Calculated properties

amorphous Ga-Zn oxide (Ga:Zn = 2:1), Zn atom (bonded to 4 O; 3.36 Å from the defect) at interstitial H (charge -1; as H on metal; nearest metals Zn at 1.6 Å, Ga at 1.9 Å, Ga at 2.9 Å, Ga at 2.9 Å and Ga at 3.0 Å)
functional: HSE06 on r2SCAN geometries
remark: such values missed their lab check; a learned potential made the glass; usually not the lowest form at this charge
zinc-67 quadrupolar coupling C_Q: 26.1 MHz

a-InGaZnO (In:Ga:Zn = 1:1:2), Zn atom (bonded to 4 O; 3.77 Å from the defect) at interstitial H (charge -1; as H on metal; nearest metals Zn at 1.6 Å, Ga at 1.7 Å, Ga at 3.5 Å, In at 3.5 Å and In at 3.6 Å)
functional: r2SCAN
remark: such values missed their lab check; a learned potential made the glass; usually not the lowest form at this charge
zinc-67 quadrupolar coupling C_Q: 29.9 MHz
quadrupole asymmetry parameter η: 0.21

a-InGaZnO (In:Ga:Zn = 2:1:3), Zn atom (bonded to 3 O; to 4 O without the defect; 2.57 Å from the defect) at interstitial H (charge -1; as a hydroxyl; nearest metals Zn at 2.3 Å, Zn at 2.3 Å, Zn at 2.5 Å, Zn at 2.6 Å and Zn at 2.8 Å)
functional: HSE06 on r2SCAN geometries
remark: such values missed their lab check; a learned potential made the glass; metals trap two of the electrons, and in HSE06 such forms are almost never as stable as charge +1; includes a lasting rearrangement of the glass
zinc-67 quadrupolar coupling C_Q: 15.4 MHz

amorphous Ga-Zn oxide (Ga:Zn = 1:1), Zn atom (bonded to 5 O; 2.71 Å from the defect) at interstitial H (charge -1; as H on metal; nearest metals Ga at 1.6 Å, Ga at 2.5 Å, Zn at 2.7 Å, Ga at 2.8 Å and Zn at 3.0 Å)
functional: LAK on r2SCAN geometries
remark: such values missed their lab check; a learned potential made the glass; usually not the lowest form at this charge; includes a lasting rearrangement of the glass
zinc-67 quadrupolar coupling C_Q: 26.2 MHz